DFT results

Crystal	Case	Functional	Remark	Result
hydroxylated monoclinic HfO2(-111) surface (2.3 terminal OH/nm², 2.3 bridging OH/nm²)	Br atom (bonded to Br, and to Hf of the surface) of intact adsorbed Br2, adsorption density 0.76 nm⁻²	r2SCAN ΔSCF on r2SCAN+rVV10 geometries	not checked against measurements; less sure, as electrons probably drifted into a level that the hole pulls down	Br 3d5/2 core-level shift (CLS) from Br bonded to Br in the free Br2 molecule -2.00 eV; ΔBE_final-state(Br 3d5/2) relative to Br bonded to Br in Br2(g) -1.84 eV
adsorbate-free Cu(100)	Br atom (bonded to 4 Cu of the surface) of reacted HBr (split into Br (on Cu) and H (on Cu)), adsorption density 0.99 nm⁻²	PBEsol ΔSCF on r2SCAN+rVV10 geometries	not checked against measurements; other products may be lower	Br 3d5/2 binding energy shift relative to Br bonded to H in gas-phase HBr (work function of the adsorbate-free surface added) -3.47 eV
adsorbate-free Mo(110)	Br atom (bonded to Ti, and to 2 Mo of the surface; one of 2 alike) of intact adsorbed TiBr4, adsorption density 0.89 nm⁻²	RPBE ΔSCF on r2SCAN+rVV10 geometries	not checked against measurements; partly dissociated, with a bond stretched by over 18%; at best metastable, as a reacted form is lower	Br 3d5/2 binding energy shift relative to Br bonded to Ti in gas-phase TiBr4 (work function of the adsorbate-free surface added) -1.74 eV
bare CoSi2(111) slab whose topmost trilayer is Si–Co–Si	Br atom (in Br3Ti; bonded to Ti) of reacted TiBr4 (split into Br3Ti (on Co and Si) and Br (on Co and Si)), adsorption density 0.91 nm⁻²	r2SCAN ΔSCF on r2SCAN+rVV10 geometries	not checked against measurements; other products may be lower	Br 3d5/2 binding energy shift relative to Br bonded to Ti in gas-phase TiBr4 (work function of the adsorbate-free surface added) -2.71 eV; Br 3d5/2 BE shift, initial-state part (adsorbate-free surface WF added, reference: Br bonded to Ti in gas-phase TiBr4) -0.55 eV; Br 3d5/2 BE shift due to final-state effects, referenced to Br bound to Ti in TiBr4 vapor (WF of the adsorbate-free surface added to the BE) -2.16 eV
hydroxylated m-ZrO2(-111) at a bridging OH coverage of 4.5 nm⁻²	Br atom (bonded to H, and to Zr of the surface) of intact adsorbed HBr, adsorption density 0.75 nm⁻²	HSE06 ΔSCF on r2SCAN+rVV10 geometries	not checked against measurements; at best metastable, as a reacted form is lower	Br 3d5/2 core-electron binding energy shift (ΔCEBE) relative to Br bound to H in an isolated HBr molecule -0.94 eV
Ir(111), with a quarter layer of O in fcc hollows (2×2)	Br atom (bonded to 3 Ir of the surface) of reacted TiBr4 (split into Br3Ti (on Ir and O) and Br (on Ir)), coverage 0.98 per nm²	r2SCAN ΔSCF on r2SCAN+rVV10 geometries	not checked against measurements; other products may be lower	Br 3d5/2 binding energy shift relative to Br bonded to Ti in gas-phase TiBr4 (work function of the adsorbate-free surface added) -1.37 eV; Br 3d5/2 BE shift, initial-state part (adsorbate-free surface WF added, reference: Br bonded to Ti in gas-phase TiBr4) 1.55 eV; Br 3d5/2 BE shift due to final-state effects, referenced to Br bound to Ti in TiBr4 vapor (WF of the adsorbate-free surface added to the BE) -2.92 eV